Compound  Symmetry  System  Method  Remark  Result
F⁻ + AsOF2⁺ ion-pair channel of gas-phase AsOF3 under electron impact  -  -  CCSD(T)//ωB97X-D3(BJ)  not checked against measurements  thermochemical threshold energy at 0 K 11.96 eV
a-Al2O3 with an OH site density of 7.2 sites/nm²  -  inhibitor layer of butylphosphonic acid (bound by BuPO3H2 + OH* → PC4H10O3* + H2O), 1.11 nm² surface unit cell, packing density 0.9 molecules/nm²  r²SCAN+rVV10  one patch of a glass that a learned potential made; the slab has a lower form  fraction of the surface covered by the molecules' van der Waals spheres 0.36; diameter of the widest opening 6.1 Å; mean height of the molecules' top atoms above the surface 3.7 Å
4H-silicon carbide  -  P–vacancy defect pair (P(Si)–V(Si)), 4H polytype, charge -1, spin 1, on the hexagonal site of Si and the quasi-cubic site of Si, about Cs symmetry, nucleus: Si with 4 C at 1.83 to 1.90 Å, 1.83 Å from the atom with the most spin, mean of 2 alike  DD-PBE0 on HSE06 geometries  -  net spin on the atom (in its Voronoi cell) 0.007 electrons
non-crystalline Nb2O5  -  one Ne atom, lowest-energy solute site in one amorphous cell, centred 2.75 Å from the nearest atom of the solute-free host, minimum solute–host separation r(Ne–O) = 2.81 Å  PBE0-D3(BJ) on r²SCAN+rVV10 geometries  not checked against measurements; a learned potential made the glass  solution energy (from the free gas, negative if bound) -0.01 eV
a-InGaZnO4 at a low density of 5.53 g/cm³  -  O atom (bonded to 2 In, 1 Ga and 1 Zn at 1.87 to 2.50 Å), undefected host, quenched structure no. 6  DFT (r2SCAN)  such values missed their lab check; a learned potential made the glass  quadrupole coupling C_Q of ¹⁷O -2.83 MHz; field-gradient asymmetry η 0.44
D022 TaPd3  I4/mmm  -  DFT-PBEsol  not checked against measurements  electron-phonon coupling constant λ 0.170; transport electron-phonon coupling constant λ_tr (along a) 0.174; transport electron-phonon coupling constant λ_tr (along c) 0.172; logarithmic average phonon energy ω_log 16.0 meV
monoclinic HfO2  P21/c  Ca on Hf's site next to N on O's site, charge 0, at a 3-fold site of O, C1 symmetry  RPBE at r²SCAN's lattice  -  bond length N-O (at the defect) 1.390 Å
silicon  -  Te–O defect pair (Te(Si)–O(i)), charge +1, Cs symmetry, atom: the defect's O, with 2 Si as neighbours  DFT (r2SCAN)  -  on-site force constant (stiffest axis, with all other atoms held) 61.1 eV/Å²; on-site force constant (middle axis, with all other atoms held) 2.78 eV/Å²; on-site force constant (softest axis, with all other atoms held) 1.16 eV/Å²
zinc-blende boron nitride  -  Li at an interstitial site  r²SCAN with HSE06 band edges + a hydrogenic model with r²SCAN's band mass  a lower state may be missing; the host's gap may be too narrow  transition level above valence band (+1/0) 5.68 eV; transition level below conduction band (+1/0) 0.11 eV
one Cr atom on free-standing monolayer GaSe with one Se vacancy in the upper face  -  -  rev-vdW-DF2 on r²SCAN+rVV10 geometries  the same calculation in r2SCAN+rVV10 missed its lab check  binding energy (at its deepest site, against the free atom, positive if bound) 3.55 eV; energy relative to an adatom on the pristine sheet (at its deepest site) -2.40 eV
full-Heusler Au2ScAl  -  -  r²SCAN + spin-orbit coupling  not checked against measurements; the phonons aren't converged; the lattice has imaginary phonons at 295 K in one or more functionals  product ρλ of resistivity and mean free path (constant mean free path) 10.8 ×10⁻¹⁶ Ω m²
rutile-structured TiO2 with Sc-for-Ti and Cl-for-O substitutions (2 and 2, respectively, per 8-f.u. supercell)  -  lowest arrangement found, stress-free, space group Imma, the ideal rutile cell's axes a ≤ b, single domain at 0 K and fixed strain  DFT-PBEsol  the same calculation in r2SCAN+rVV10 missed its lab check; a very soft mode makes the permittivity uncertain along one axis; functionals disagree over twofold along one direction; its symmetry isn't settled; undoped rutile TiO2 comes out much too soft  mean static permittivity 610; static permittivity along a 890; static permittivity along b 890; static permittivity along c 60.4
Si adatom on Si-terminated fluorite NiSi2(111)  -  unreconstructed, termination with the lowest surface energy  RPBE + transition-state theory with r²SCAN vibrations  the same calculation in r2SCAN missed its lab check on pure metals' adatoms; this ideal face wouldn't be stable in equilibrium  log10 of the defect's own diffusion coefficient in cm²/s at 300 °C -10.5
surface-bound SiBrN(CH3)2 on silicon-terminated tetragonal WSi2(112)  -  -  r²SCAN+rVV10//rev-vdW-DF2  the same calculation in rev-vdW-DF2 missed its lab check  formation energy (against CH4(g), NH3(g), SiH4(g), HBr(g) and H2(g)) -0.52 eV
elementary step AlCl2I* → AlCl2* + I* at the Al/Ir-terminated (110) surface of IrAl  -  -  harmonic transition-state theory on r²SCAN+rVV10//rev-vdW-DF2  the same calculation in rev-vdW-DF2 missed its lab check on barriers  log10 of the forward rate constant in s⁻¹ (200 °C) 12.4; log10 of the forward rate constant in s⁻¹ (300 °C) 12.4; log10 of the forward rate constant in s⁻¹ (400 °C) 12.4; log10 of the backward rate constant in s⁻¹ (300 °C, per site at unit coverages) 10.0; log10 of the reaction probability per collision from the gas (300 °C) 0.0
Al(C2H5)3 adsorbed on (110)-oriented, Al/Ni-terminated NiAl after prior adsorption of 6.4 CO per nm²  -  surface cell area 0.94 nm²  r²SCAN+rVV10//rev-vdW-DF2  the same calculation in rev-vdW-DF2 missed its lab check on clean surfaces  adsorption energy (negative if bound) -0.87 eV
EI fragmentation RuF + e⁻ → F⁺ + Ru + 2e⁻ in the gas phase  -  -  ωB97M-V//ωB97X-D3(BJ)  not checked against measurements; unsure, as CCSD(T) disagrees; includes a large, rough spin-orbit shift; an atom's spin-orbit lowering may be too small  thermochemical threshold energy at 0 K 21.98 eV
gas-phase reaction BMe2(CH2Ph) → BMe2 + CH2Ph  -  -  PBE0-D3(BJ)  -  B-C distance to the leaving ligand in the reactant 1.581 Å; total Wiberg-Mayer bond order to the leaving ligand 0.98; relaxed force constant of the bond that breaks 341 N/m; Bader charge on the leaving ligand in the reactant -0.67 e; electronic dissociation energy to unrelaxed fragments 446 kJ/mol
gaseous La(OH)  -  name: hydroxolanthanum  CCSD(T)//ωB97X-D3(BJ)  not checked against measurements  adiabatic ionization energy 5.54 eV; vertical electron affinity 0.44 eV; adiabatic electron affinity 0.46 eV; anion vertical detachment energy 0.57 eV
SiH4(a) → SiH3(a) + H(a) on the W(110) facet  -  -  r²SCAN+rVV10//rev-vdW-DF2  not checked against measurements  reaction energy (each species adsorbed separately) -0.41 eV
isolated neutral Zn–Se atom pair  -  lowest state found, φ defined by V(r) = (Z_1Z_2e²/4πε_0r)φ(r)  scalar-relativistic r²SCAN  not checked against measurements  screening function (2 Å apart) -0.000154; screening function (2.2 Å apart) -0.000193
gas-phase dissociation Li(dmae)⁺ → Li + dmae⁺ (rearranged)  -  dmae: 2-dimethylaminoethoxo  ωB97M-V//ωB97X-D3(BJ)  not checked against measurements  dissociation energy at 0 K 1.83 eV
reaction of the F⁻ anion with Si(CH2SiH3)(OH)2–NHSiH3 (model compound for SiCN) that cleaves the Si–N linkage in water  -  3 additional explicit H₂O, etchant at 1 mol L⁻¹, associative reaction path  ωB97M-V/SMD//B3LYP-D4  this method missed its lab check  electronic energy of the reactant complex relative to the separated reactants -59.8 kJ/mol; electronic energy of the first transition state relative to the separated reactants (Si-F forms) -32.7 kJ/mol; electronic energy of the first intermediate relative to the separated reactants (adduct) -45.2 kJ/mol; electronic energy of the second transition state relative to the separated reactants (H transfer) 0.6 kJ/mol; electronic energy of the second intermediate relative to the separated reactants (adduct) -14.6 kJ/mol; electronic energy of the third transition state relative to the separated reactants (Si-N breaks and H transfer) -9.3 kJ/mol
otherwise clean silicon (001)-2×1 surface with one germanium atom just beneath the site  -  reaction Cl* + H* → HCl(g) (recombinative desorption) at neighbouring atoms of two dimers in one row (Si-Cl and Si-H), 2.36 nm² surface cell  r²SCAN+rVV10  this method missed its lab check on barriers; no saddle was found  activation barrier 2.82 eV
In-Ga-Zn oxide (amorphous, 2:1:1 metal atomic ratio)  -  O atom (bonded to 2 In, 1 Ga and 1 Zn at 1.91 to 2.19 Å), undefected host, quenched structure no. 5  HSE06 on r²SCAN geometries  such values missed their lab check; a learned potential made the glass  quadrupole coupling C_Q of ¹⁷O 2.06 MHz
clean (111) surface of rhodium  -  surface Rh atom (bonded to H and 9 Rh, and to C and B of the adsorbate; 0.1 Å above the adsorbate-free surface's top heavy atom; one of 3 alike) beside intact adsorbed BMe3, θ = 1.01 nm⁻²  PBEsol ΔSCF on r²SCAN+rVV10 geometries  its lab check passed, but had no case like this  core-level Rh 3d5/2 binding energy (from the Fermi level, calibrated to one measured line) 307.01 eV; core-level Rh 3d5/2 binding-energy shift (relative to the substrate's own line) -0.21 eV
isolated neutral Br–Y atom pair  -  stationary Y atom bombarded by Br at the stated lab energy, classical treatment, repulsive wall only, lowest state found  scalar-relativistic r²SCAN  not checked against measurements  nuclear stopping cross section (at 190 eV) 465 eV Å²; nuclear stopping cross section (at 570 eV) 839 eV Å²; nuclear stopping cross section (at 1899 eV) 1440 eV Å²; nuclear stopping cross section (at 5696 eV) 2290 eV Å²
B19 MoRh  Pmma  -  TASK  not checked against measurements; the lattice has imaginary phonons at 295 K in one or more functionals  ballistic conductance per area (across the (001) plane) 0.987 ×10¹⁵ S/m²; ballistic conductance per area (across the (100) plane) 1.08 ×10¹⁵ S/m²; ballistic conductance per area (across the (010) plane) 1.30 ×10¹⁵ S/m²; ballistic conductance per area (across the (110) plane) 1.32 ×10¹⁵ S/m²; ballistic conductance per area (across the (101) plane) 1.11 ×10¹⁵ S/m²; ballistic conductance per area (across the (011) plane) 1.26 ×10¹⁵ S/m²
bare molybdenum(110)  -  inhibitor layer of methoxytrimethylsilane (bound by SiMe3(OMe) → SiC4H11O* + ½ H2), 1.54 nm² supercell  optB88-vdW//r²SCAN+rVV10  r2SCAN+rVV10 missed its lab check on layers' densities and losses; its electronic state is in doubt  reaction energy per added molecule (from 2.6 to 3.3 per nm²) 0.77 eV
the reactant complex of the gas-phase reaction Ru(EtCp)2 + Si(OH)(NH2)3 → Ru(OSi(NH2)3)(EtCp) + EtCpH  -  singlet; second reactant: a molecular model of a silanol on nitride; surface modeled: silicon nitride; EtCpH: 1-ethylcyclopentadiene  ωB97X-D3(BJ)  -  entropy at 298 K and 1 bar relative to the separated reactants -180.9 J/(mol K); total Hirshfeld charge on the first reactant's atoms 0.02 e
gaseous RuCl(CO)  -  name: carbonylchlororuthenium  binary-encounter-Bethe (BEB) theory on Hartree-Fock orbitals with an ωB97M-V threshold  not checked against measurements; Hartree-Fock's electronic state may differ from DFT's; a ground state's spin is unsure  total electron-impact ionization cross section at 10 eV 0.0761 Å²; total electron-impact ionization cross section at 12 eV 0.606 Å²; total electron-impact ionization cross section at 15 eV 1.95 Å²; total electron-impact ionization cross section at 20 eV 4.19 Å²; total electron-impact ionization cross section at 30 eV 7.44 Å²; total electron-impact ionization cross section at 50 eV 10.2 Å²
Ru4Si3  Pnma  -  optB88-vdW//rev-vdW-DF2  -  formation energy -0.41 eV per atom